DFT results

With transition-state theory on optB88-vdW//r2SCAN+rVV10, we obtain for the reaction Hf(NMe2)4 → C8H23HfN4* + H* (by C-H scission; Hf(NMe2)4 = tetrakis(dimethylamido)hafnium) at a full inhibitor layer of pentanenitrile (bound by BuCN → C5H8N* + ½ H2; 2.7 per nm²), less one molecule per cell, on bare (110) face of tungsten (10 Pa gas pressure, 1.48 nm² cell) (remark: not checked against measurements; an unconfirmed saddle; with estimated vibrations) a log10 of the reaction probability per collision (250 °C) of -4.7.

With transition-state theory on rev-vdW-DF2//r2SCAN+rVV10, we obtain for the reaction O-H* + Ru(acac)3 → O-Ru(acac)2* + Hacac (Ru(acac)3 = tris(acetylacetonato)ruthenium) at a full inhibitor layer of (dimethylamino)trimethylsilane (bound by SiMe3(NMe2) + H* → SiC3H9* + C2H7N; 2.8 per nm²), less one molecule per cell, on non-crystalline SiO2 with 4.1 surface OH groups per square nanometer (10 Pa gas pressure, 1.45 nm² cell) (remark: not checked against measurements; from a constrained structure, not a true saddle; one patch of a glass that a learned potential made; the slab has a lower form; the top may be a constrained point on the way into the layer; with estimated vibrations) a log10 of the reaction probability per collision (250 °C) of -20.5.

Calculations on the reaction Mo(cht)(CO)3 → Mo(cht)(CO)2* + CO* (Mo(cht)(CO)3 = tricarbonyl(cycloheptatriene)molybdenum) at a full inhibitor layer of acetylacetone (enol) (bound by Hacac → C5H7O2* + ½ H2; 3.4 per nm²) on clean TiN (100) facet (10 Pa gas pressure, 1.78 nm² cell) with transition-state theory on rev-vdW-DF2//r2SCAN+rVV10 (remark: not checked against measurements; from a constrained structure, not a true saddle; with estimated vibrations) yield a log10 of the reaction probability per collision (250 °C) of -46.6.

Calculations on the reaction MoO2Cl2 → MoO2Cl* + Cl* at a full inhibitor layer of aniline (bound by aniline → C6H6N* + ½ H2; 4.0 per nm²), less one molecule per cell, on Ru(0001)-(2×2)-O (0.25 ML, hcp sites) (10 Pa gas pressure, 1.76 nm² cell) with transition-state theory on rev-vdW-DF2//r2SCAN+rVV10 (remark: not checked against measurements; an upper limit; with estimated vibrations) yield a log10 of the reaction probability per collision (400 °C) of -0.6.

With transition-state theory on ωB97M-V//r2SCAN+rVV10, we obtain for the reaction O-H* + SiHCl3 → O-SiHCl2* + HCl on non-crystalline Al2O3 with 7.2 surface OH groups per square nanometer (10 Pa gas pressure, 1.11 nm² cell) (remark: r2SCAN+rVV10 missed its lab check on sticking probabilities; a lower path may exist; an adduct forms first, over the path's highest saddle; one patch of a glass that a learned potential made; other bonds change too; the slab has a lower form) a log10 of the reaction probability per collision (250 °C) of -1.0.

Calculations on the reaction [C5H7O2]* + Ru(PhEt)(Et-chd) → [C5H7O2]Ru(PhEt)* + Et-chd (Ru(PhEt)(Et-chd) = (1-ethyl-1,4-cyclohexadiene)(ethylbenzene)ruthenium) at a full inhibitor layer of acetylacetone (enol) (bound by Hacac + NH2* → C5H7O2* + NH3; 3.4 per nm²) on amorphous Si3N4 film surface with NH2 and NH site densities of 4.3 and 4.3 nm⁻², respectively (10 Pa gas pressure, 1.16 nm² cell) with transition-state theory on rev-vdW-DF2//r2SCAN+rVV10 (remark: not checked against measurements; from a constrained structure, not a true saddle; its edge-sharing tetrahedra may be unusually reactive; one patch of a glass that a learned potential made; the products lie above the transition state; the slab has a lower form; with estimated vibrations) yield a log10 of the reaction probability per collision (250 °C) of -21.2.

Calculations on the reaction MoO2Cl2 → MoO2Cl* + Cl* at a full inhibitor layer of (dimethylamino)dimethyl(3,3,3-trifluoropropyl)silane (bound by SiMe2(C2H4CF3)(NMe2) → SiC7H15NF3* + ½ H2; 2.0 per nm²) on bare (110) face of molybdenum (10 Pa gas pressure, 1.54 nm² cell) with transition-state theory on optB88-vdW//r2SCAN+rVV10 (remark: not checked against measurements; an upper limit; the inhibitors move aside, over an unknown barrier; with estimated vibrations) yield a log10 of the reaction probability per collision (400 °C) of 0.0.

Calculations on the reaction Ru(acac)3 → C15H20O6Ru* + H* (by C-H scission; Ru(acac)3 = tris(acetylacetonato)ruthenium) on bare Pt(111) (1.67 nm² cell, gas at 10 Pa) with transition-state theory on optB88-vdW//r2SCAN+rVV10 (remark: r2SCAN+rVV10 missed its lab check on sticking probabilities; its electronic state is in doubt) yield a log10 of the reaction probability per collision (250 °C) of -0.1.

Calculations on the reaction O-[C3H9Si]* + Hf(OiPr)4 → O-Hf(OiPr)3* + [C3H9Si]OiPr (Hf(OiPr)4 = tetraisopropoxohafnium) at a full inhibitor layer of (dimethylamino)trimethylsilane (bound by SiMe3(NMe2) + H* → SiC3H9* + C2H7N; 2.5 per nm²), less one molecule per cell, on non-crystalline HfO2 with 6.7 surface OH groups per square nanometer (10 Pa gas pressure, 1.19 nm² cell) with transition-state theory on rev-vdW-DF2//r2SCAN+rVV10 (remark: not checked against measurements; an upper limit; one patch of a glass that a learned potential made; with estimated vibrations) yield a log10 of the reaction probability per collision (250 °C) of 0.0.

With transition-state theory on rev-vdW-DF2//r2SCAN+rVV10, we obtain for the reaction MoCl5 → MoCl4* + Cl* at a full inhibitor layer of butylphosphonic acid (bound by BuPO3H2 → PC4H10O3* + ½ H2; 5.4 per nm²) on bare (0001) face of cobalt (10 Pa gas pressure, 1.47 nm² cell) (remark: not checked against measurements; a surface atom is drawn up, over an unknown barrier; an upper limit; from a constrained structure, not a true saddle; the true top may be higher; with estimated vibrations) a log10 of the reaction probability per collision (400 °C) of -34.1.

With transition-state theory on optB88-vdW//r2SCAN+rVV10, we obtain for the reaction MoO2Cl2 → MoO2Cl* + Cl* at a full inhibitor layer of aniline (bound by aniline → C6H6N* + ½ H2; 3.4 per nm²), less one molecule per cell, on clean WC(0001) (W-terminated) (10 Pa gas pressure, 0.88 nm² cell) (remark: not checked against measurements; an upper limit; the layer has a lower form; with estimated vibrations) a log10 of the reaction probability per collision (400 °C) of 0.0.

Calculations on the reaction [C2F3O2]* + Ru(tmm)(CO)3 → [C2F3O2]Ru(tmm)(CO)2* + CO (Ru(tmm)(CO)3 = tricarbonyl(trimethylenemethane)ruthenium) at a full inhibitor layer of CF3COOH (bound by CF3COOH → C2O2F3* + ½ H2; 6.1 per nm²), less one molecule per cell, on bare (111) face of copper (10 Pa gas pressure, 1.48 nm² cell) with transition-state theory on r2SCAN+rVV10 (remark: not checked against measurements; a higher saddle may lie on the way; no saddle was found; the products lie above the transition state; with estimated vibrations) yield a log10 of the reaction probability per collision (250 °C) of -19.8.